SevenNet-0 (machine-learned potential) run on InGa2AlSb4 [Pmm2] finished: shear modulus (Hill average) = 14.60 GPa, Young's modulus (Hill average) = 39.19 GPa, Poisson's ratio (Hill average) = 0.342, Vickers hardness (empirical estimate) = 2.205 GPa, longitudinal speed of sound in a polycrystal = 3.477 km/s, transverse speed of sound in a polycrystal = 1.704 km/s
GGA-PBEsol run on Al3NAs2 [I-4m2, No. 119] finished: shear modulus (Hill average) = 46.50 GPa, Young's modulus (Hill average) = 119.9 GPa, elastic constant C11 = 178.9 GPa, elastic constant C12 = 56.21 GPa, elastic constant C13 = 72.89 GPa
MACE-MPA-0 (machine-learned potential) run on SnBaO2Se [P4/mmm, No. 123] finished: shear modulus (Hill average) = 42.56 GPa, Young's modulus (Hill average) = 107.3 GPa, elastic constant C11 = 147.3 GPa, elastic constant C12 = 76.93 GPa, elastic constant C13 = 26.27 GPa, elastic constant C33 = 129.7 GPa
SevenNet-l3i5 (machine-learned potential) run on ZrPbLa2O6 [R-3, No. 148] finished: shear modulus (Hill average) = 37.96 GPa, Young's modulus (Hill average) = 99.42 GPa, elastic constant C11 = 175.4 GPa, elastic constant C12 = 96.80 GPa, elastic constant C13 = 41.81 GPa, elastic constant C33 = 113.3 GPa
PET-MAD-S 1.6 (machine-learned potential) run on PbSiGe2 [P-4m2, No. 115] finished: shear modulus (Hill average) = 28.29 GPa, Young's modulus (Hill average) = 72.97 GPa, elastic constant C11 = 100.8 GPa, elastic constant C12 = 32.92 GPa, elastic constant C13 = 42.54 GPa, elastic constant C33 = 83.18 GPa
PET-MAD-S 1.6 (machine-learned potential) run on InMgAg4La2 [P4/mmm, No. 123] finished: shear modulus (Hill average) = 5.77 GPa, Young's modulus (Hill average) = 16.78 GPa, elastic constant C11 = 67.14 GPa, elastic constant C12 = 58.29 GPa, elastic constant C13 = 56.46 GPa, elastic constant C33 = 72.86 GPa
DFT-LDA run on Sc2O2Se [I4/mmm, No. 139] finished: shear modulus (Hill average) = 41.70 GPa, Young's modulus (Hill average) = 111.7 GPa, elastic constant C11 = 261.9 GPa, elastic constant C12 = 69.42 GPa, elastic constant C13 = 47.47 GPa
WC run on diamond cubic Si [Fd-3m] finished: shear modulus (Hill average) = 61.54 GPa, Young's modulus (Hill average) = 151.6 GPa, elastic constant C11 = 156.8 GPa, elastic constant C12 = 62.66 GPa, elastic constant C44 = 73.64 GPa; vs observed: shear modulus = 68.1 GPa (isotropic-solid value), Young's modulus = 160 GPa (300 K, nominal value), C11 = 165.7 GPa (cubic, single crystal), C12 = 63.9 GPa (diamond, single crystal, pure), C44 = 79 GPa (298 K)
MACE-MPA-0 (machine-learned potential) run on PbCdO3 [Pm-3m, No. 221] finished: shear modulus (Hill average) = 30.69 GPa, Young's modulus (Hill average) = 83.27 GPa, elastic constant C11 = 205.8 GPa, elastic constant C12 = 42.35 GPa, elastic constant C44 = 13.66 GPa, Poisson's ratio (Hill average) = 0.357
PET-OMat-S (machine-learned potential) run on Ni8CoFe2Mn [P4mm, No. 99] finished: shear modulus (Hill average) = 93.23 GPa, Young's modulus (Hill average) = 236.8 GPa, elastic constant C11 = 238.8 GPa, elastic constant C12 = 140.4 GPa, elastic constant C13 = 133.1 GPa, elastic constant C33 = 252.0 GPa
PET-OMat-S (machine-learned potential) run on ScLa3Br3 [Pm-3m, No. 221] finished: shear modulus (Hill average) = 18.08 GPa, Young's modulus (Hill average) = 46.16 GPa, elastic constant C11 = 70.12 GPa, elastic constant C12 = 16.62 GPa, elastic constant C44 = 13.84 GPa, Poisson's ratio (Hill average) = 0.277
MACE-MPA-0 (machine-learned potential) run on PtRh5B6 [R32, No. 155] finished: shear modulus (Hill average) = 96.30 GPa, Young's modulus (Hill average) = 259.6 GPa, elastic constant C11 = 455.4 GPa, elastic constant C12 = 274.9 GPa, elastic constant C13 = 237.4 GPa, elastic constant C33 = 281.2 GPa
MACE-MPA-0 (machine-learned potential) run on SrCaHf2O6 [P4/mmm] finished: shear modulus (Hill average) = 89.06 GPa, Young's modulus (Hill average) = 226.9 GPa, elastic constant C11 = 339.8 GPa, elastic constant C12 = 81.91 GPa, elastic constant C13 = 80.09 GPa, elastic constant C33 = 341.8 GPa
MACE-MPA-0 (machine-learned potential) run on ScMgRbN2 [P-4m2, No. 115] finished: shear modulus (Hill average) = 17.54 GPa, Young's modulus (Hill average) = 46.82 GPa, elastic constant C11 = 114.5 GPa, elastic constant C12 = 70.19 GPa, elastic constant C13 = 8.53 GPa, elastic constant C33 = 65.51 GPa
PET-OMAD-S (machine-learned potential) run on Al3PAs2 [I-4m2, No. 119] finished: shear modulus (Hill average) = 37.46 GPa, Young's modulus (Hill average) = 95.79 GPa, elastic constant C11 = 130.8 GPa, elastic constant C12 = 30.85 GPa, elastic constant C13 = 55.27 GPa, elastic constant C33 = 104.8 GPa
GGA-PBEsol run on kesterite copper zinc silicon selenide finished: shear modulus (Hill average) = 30.94 GPa, Young's modulus (Hill average) = 81.45 GPa, elastic constant C11 = 100.6 GPa, elastic constant C12 = 59.58 GPa, elastic constant C13 = 61.41 GPa
GGA-PBEsol run on SnGeTe2 [P4/mmm, No. 123] (remark: doubtful) finished: shear modulus (Hill average) = 35.64 GPa, Young's modulus (Hill average) = 86.85 GPa, elastic constant C11 = 96.27 GPa, elastic constant C12 = 59.97 GPa, elastic constant C13 = -0.56 GPa, elastic constant C33 = 152.7 GPa
SevenNet-l3i5 (machine-learned potential) run on Pb3Sn3Si2 [P3m1, No. 156] finished: shear modulus (Hill average) = 8.78 GPa, Young's modulus (Hill average) = 24.55 GPa, elastic constant C11 = 50.56 GPa, elastic constant C12 = 33.34 GPa, elastic constant C13 = 33.35 GPa, elastic constant C33 = 63.25 GPa
GGA-PBE run on BiNaTe2 [R-3m, No. 166] finished: shear modulus (Hill average) = 15.37 GPa, Young's modulus (Hill average) = 38.75 GPa, elastic constant C11 = 55.04 GPa, elastic constant C12 = 16.06 GPa, elastic constant C13 = 17.07 GPa
MACE-MPA-0 (machine-learned potential) run on AlInPAs [Pmm2, No. 25], at the lattice parameters of InGaPAs finished: shear modulus (Hill average) = 30.86 GPa, Young's modulus (Hill average) = 80.45 GPa
GGA-PBEsol run on Sn2CaBaO6 [P4/mmm, No. 123] finished: shear modulus (Hill average) = 87.62 GPa, Young's modulus (Hill average) = 221.5 GPa, elastic constant C11 = 296.9 GPa, elastic constant C12 = 91.32 GPa, elastic constant C13 = 82.37 GPa, elastic constant C33 = 302.6 GPa
rigid-ion Morse (force field) run on Ti2GeSiO8 [C2/m, No. 12] finished: shear modulus (Hill average) = 139.4 GPa, Young's modulus (Hill average) = 354.6 GPa, Poisson's ratio (Hill average) = 0.272, longitudinal speed of sound in a polycrystal = 9.784 km/s, transverse speed of sound in a polycrystal = 5.473 km/s, elastic Debye temperature = 852.0 K
SevenNet-l3i5 (machine-learned potential) run on Pd6ZnBBi [P-6, No. 174] finished: shear modulus (Hill average) = 14.60 GPa, Young's modulus (Hill average) = 42.32 GPa, elastic constant C11 = 146.5 GPa, elastic constant C12 = 140.7 GPa, elastic constant C13 = 129.7 GPa, elastic constant C33 = 162.1 GPa
MACE-MPA-0 (machine-learned potential) run on PtCu5 [P-3m1] finished: shear modulus (Hill average) = 58.09 GPa, Young's modulus (Hill average) = 154.7 GPa, elastic constant C11 = 263.1 GPa, elastic constant C12 = 117.4 GPa, elastic constant C13 = 92.90 GPa, elastic constant C33 = 245.4 GPa